Computed values

Crystal	Symmetry	Theory	Remark	Result
SrCeBr6	#15	DFT-HSE06	-	theoretical smallest direct band-gap energy E_g,dir 2.59 eV; theoretical E_g (with SOC) 2.48 eV
CsBiBeCl6	#143	DFT-HSE06	-	theoretical smallest direct band-gap energy E_g,dir 5.16 eV; theoretical E_g (with SOC) 4.12 eV; theoretical minimum direct band gap with spin-orbit coupling 4.24 eV
KAcCu2H6	#15	DFT-HSE06	-	theoretical smallest direct band-gap energy E_g,dir 2.15 eV; theoretical E_g (with SOC) 2.15 eV; theoretical minimum direct band gap with spin-orbit coupling 2.15 eV
Na4BaSb2	#166	DFT-HSE06	-	theoretical smallest direct band-gap energy E_g,dir 1.44 eV; theoretical E_g (with SOC) 1.26 eV; theoretical minimum direct band gap with spin-orbit coupling 1.26 eV
Tl3TmBi2Te6	#12	r²SCAN+rVV10	4f levels left out	theoretical smallest direct band-gap energy E_g,dir 1.21 eV
LaThTaN4	#107	DFT-HSE06	-	theoretical smallest direct band-gap energy E_g,dir 1.13 eV; theoretical E_g (with SOC) 0.97 eV; theoretical minimum direct band gap with spin-orbit coupling 0.98 eV
K3ZnF5	#140	DFT-HSE06	-	theoretical smallest direct band-gap energy E_g,dir 6.53 eV; theoretical E_g (with SOC) 6.51 eV
CsZnAuS2	#67	DFT-HSE06	-	theoretical smallest direct band-gap energy E_g,dir 2.75 eV; theoretical E_g (with SOC) 2.51 eV; theoretical minimum direct band gap with spin-orbit coupling 2.52 eV